Simulation summary

Within binary-encounter-Bethe (BEB) theory on G0W0 levels//ωB97X-D3(BJ), gaseous WO2(OtBu)2 (name: bis(tert-butoxo)dioxotungsten) (remark: not checked against measurements) is found to have a total electron-impact ionization cross section at 12 eV of 0.413 Å², a total electron-impact ionization cross section at 15 eV of 3.05 Å², a total electron-impact ionization cross section at 20 eV of 10.2 Å², a total electron-impact ionization cross section at 30 eV of 21.1 Å², a total electron-impact ionization cross section at 50 eV of 30.6 Å² and a total electron-impact ionization cross section at 70 eV of 33.1 Å². gaseous Al(O)H (name: hydridooxoaluminium) was studied in binary-encounter-Bethe (BEB) theory on G0W0 levels//ωB97X-D3(BJ) (remark: not checked against measurements), where its total electron-impact ionization cross section at 12 eV equals 0.448 Å², its total electron-impact ionization cross section at 15 eV equals 1.25 Å², its total electron-impact ionization cross section at 20 eV equals 2.63 Å², its total electron-impact ionization cross section at 30 eV equals 4.30 Å², its total electron-impact ionization cross section at 50 eV equals 5.52 Å² and its total electron-impact ionization cross section at 70 eV equals 5.72 Å². gaseous MnOF2 (name: difluorooxomanganese) was studied in binary-encounter-Bethe (BEB) theory on Hartree-Fock orbitals with an ωB97M-V threshold (remark: not checked against measurements; its ionization threshold is unsure), where its total electron-impact ionization cross section at 12 eV equals 0.00459 Å² and its total electron-impact ionization cross section at 15 eV equals 0.0843 Å². Within binary-encounter-Bethe (BEB) theory on G0W0 levels//ωB97X-D3(BJ), gaseous AsH2(OMe) (name: methoxyarsine) (remark: not checked against measurements) is found to have a total electron-impact ionization cross section at 12 eV of 0.385 Å², a total electron-impact ionization cross section at 15 eV of 1.45 Å², a total electron-impact ionization cross section at 20 eV of 3.57 Å², a total electron-impact ionization cross section at 30 eV of 6.62 Å², a total electron-impact ionization cross section at 50 eV of 9.00 Å² and a total electron-impact ionization cross section at 70 eV of 9.44 Å². Within binary-encounter-Bethe (BEB) theory on G0W0 levels//ωB97X-D3(BJ), gaseous In(NCO)3 (name: tris(isocyanato)indium) (remark: not checked against measurements) is found to have a total electron-impact ionization cross section at 12 eV of 0.120 Å², a total electron-impact ionization cross section at 15 eV of 1.33 Å², a total electron-impact ionization cross section at 20 eV of 4.25 Å², a total electron-impact ionization cross section at 30 eV of 9.40 Å², a total electron-impact ionization cross section at 50 eV of 14.8 Å² and a total electron-impact ionization cross section at 70 eV of 16.7 Å². Within binary-encounter-Bethe (BEB) theory on G0W0 levels//ωB97X-D3(BJ), gaseous CF2BrCF2Br (name: 1,2-dibromotetrafluoroethane) (remark: not checked against measurements) is found to have a total electron-impact ionization cross section at 12 eV of 0.108 Å², a total electron-impact ionization cross section at 15 eV of 1.53 Å², a total electron-impact ionization cross section at 20 eV of 4.23 Å², a total electron-impact ionization cross section at 30 eV of 8.89 Å², a total electron-impact ionization cross section at 50 eV of 13.3 Å² and a total electron-impact ionization cross section at 70 eV of 14.7 Å². gaseous EtCHO (name: propanal) was studied in binary-encounter-Bethe (BEB) theory on G0W0 levels//ωB97X-D3(BJ) (remark: not checked against measurements), where its total electron-impact ionization cross section at 12 eV equals 0.148 Å², its total electron-impact ionization cross section at 15 eV equals 0.757 Å², its total electron-impact ionization cross section at 20 eV equals 2.66 Å², its total electron-impact ionization cross section at 30 eV equals 5.81 Å², its total electron-impact ionization cross section at 50 eV equals 8.62 Å² and its total electron-impact ionization cross section at 70 eV equals 9.36 Å². Within binary-encounter-Bethe (BEB) theory on G0W0 levels//ωB97X-D3(BJ), gaseous OsOCl4 (name: tetrachlorooxoosmium) (remark: not checked against measurements) is found to have a total electron-impact ionization cross section at 12 eV of 0.330 Å², a total electron-impact ionization cross section at 15 eV of 2.59 Å², a total electron-impact ionization cross section at 20 eV of 7.30 Å², a total electron-impact ionization cross section at 30 eV of 13.7 Å², a total electron-impact ionization cross section at 50 eV of 18.8 Å² and a total electron-impact ionization cross section at 70 eV of 19.8 Å². gaseous GeF2Br (name: bromodifluorogermyl radical) was studied in binary-encounter-Bethe (BEB) theory on G0W0 levels//ωB97X-D3(BJ) (remark: not checked against measurements), where its total electron-impact ionization cross section at 12 eV equals 0.111 Å², its total electron-impact ionization cross section at 15 eV equals 0.977 Å², its total electron-impact ionization cross section at 20 eV equals 2.89 Å², its total electron-impact ionization cross section at 30 eV equals 5.77 Å², its total electron-impact ionization cross section at 50 eV equals 8.26 Å² and its total electron-impact ionization cross section at 70 eV equals 8.92 Å². gaseous Ta(CF3)Cl4 (name: tetrachloro(trifluoromethyl)tantalum) was studied in binary-encounter-Bethe (BEB) theory on G0W0 levels//ωB97X-D3(BJ) (remark: not checked against measurements), where its total electron-impact ionization cross section at 12 eV equals 0.0647 Å², its total electron-impact ionization cross section at 15 eV equals 1.83 Å², its total electron-impact ionization cross section at 20 eV equals 6.53 Å², its total electron-impact ionization cross section at 30 eV equals 13.6 Å², its total electron-impact ionization cross section at 50 eV equals 19.8 Å² and its total electron-impact ionization cross section at 70 eV equals 21.6 Å². gaseous IrO2F2 (name: difluorodioxoiridium) was studied in binary-encounter-Bethe (BEB) theory on Hartree-Fock orbitals with an ωB97M-V threshold (remark: not checked against measurements; its ionization threshold is unsure), where its total electron-impact ionization cross section at 12 eV equals 0.0204 Å². Within binary-encounter-Bethe (BEB) theory on G0W0 levels//ωB97X-D3(BJ), gaseous RuCl2 (name: ruthenium dichloride) (remark: not checked against measurements) is found to have a total electron-impact ionization cross section at 12 eV of 0.334 Å², a total electron-impact ionization cross section at 15 eV of 2.22 Å², a total electron-impact ionization cross section at 20 eV of 5.30 Å², a total electron-impact ionization cross section at 30 eV of 9.10 Å², a total electron-impact ionization cross section at 50 eV of 11.9 Å² and a total electron-impact ionization cross section at 70 eV of 12.4 Å². Within binary-encounter-Bethe (BEB) theory on G0W0 levels//ωB97X-D3(BJ), gaseous AlBrI2 (name: bromodiiodoaluminium) (remark: not checked against measurements) is found to have a total electron-impact ionization cross section at 12 eV of 1.35 Å², a total electron-impact ionization cross section at 15 eV of 4.87 Å², a total electron-impact ionization cross section at 20 eV of 9.64 Å², a total electron-impact ionization cross section at 30 eV of 15.0 Å², a total electron-impact ionization cross section at 50 eV of 17.8 Å² and a total electron-impact ionization cross section at 70 eV of 17.5 Å². Within binary-encounter-Bethe (BEB) theory on G0W0 levels//ωB97X-D3(BJ), gaseous HfMeCl3 (name: trichloro(methyl)hafnium) (remark: not checked against measurements) is found to have a total electron-impact ionization cross section at 12 eV of 0.124 Å², a total electron-impact ionization cross section at 15 eV of 2.26 Å², a total electron-impact ionization cross section at 20 eV of 6.73 Å², a total electron-impact ionization cross section at 30 eV of 12.4 Å², a total electron-impact ionization cross section at 50 eV of 16.7 Å² and a total electron-impact ionization cross section at 70 eV of 17.4 Å².